DFT results

At the r²SCAN level, ZnY2SrO5 (P63/mmc, hexagonal) shows a heat of formation of -3.00 eV/atom.
At the r2SCAN+rVV10 level, In2PdSiSe6 (P-1, triclinic) shows a heat of formation of -0.55 eV/atom.
According to r2SCAN+rVV10, ordered GaSb0.5As1.5 (P31, trigonal) has a heat of formation of -0.03 eV/atom.
According to r²SCAN, MoTi2N4 (Cmcm, orthorhombic) has a heat of formation of -1.32 eV/atom.
According to r²SCAN, Mn2SiC (P63/mmc, hexagonal) has a heat of formation of -0.13 eV/atom.
According to r²SCAN, InV2Ta (P4/mmm, tetragonal) has a heat of formation of -0.04 eV/atom.
At the r²SCAN level, marcasite FeTe2 (Pnnm, orthorhombic) shows a heat of formation of -0.07 eV/atom. Experimentally, FeTe2 (Pnnm) has a formation enthalpy of -17.3 kcal/mol (ε, 298 K).
According to r2SCAN+U, Ni2LaNO5 (P-1, triclinic) has a heat of formation of -1.69 eV/atom.
According to r2SCAN+U, CuB2O4 (P42/mnm) has a heat of formation of -2.03 eV/atom.
At the r²SCAN level, Ba3Sb2P4 (P21/m, monoclinic) shows a heat of formation of -0.86 eV/atom.
At the r²SCAN level, AuBe (P213) shows a heat of formation of -0.13 eV/atom.
At the vdW-DF-cx level, ThNI (R-3m, rhombohedral) shows a heat of formation of -1.77 eV/atom.